Computed values

CCSD(T)//ωB97X-D3(BJ) run on the gas-phase ion-pair formation e⁻ + B(vinyl)3 → B(vinyl)2⁺ + C2H3⁻ + e⁻ (remark: not checked against measurements) finished: thermochemical threshold E_th(0 K) = 10.28 eV